Computed values

At the RPBE ΔSCF on r²SCAN+rVV10 geometries level, a surface Mo atom (bonded to 10 Mo, and to I of the adsorbate; level with the adsorbate-free surface's top heavy atom; one of 8 alike) beside reacted TiI4 (split into I3Ti (on Mo) and I (on Mo)) on clean Mo(110) (θ = 0.89 nm⁻²) (remark: its lab check passed, but had no case like this; other products may be lower) shows a Mo 3d5/2 core-level binding energy relative to E<sub>F</sub> (calibrated against one experimental peak) of 227.68 eV and a Mo 3d5/2 binding energy shift relative to the substrate peak of -0.22 eV.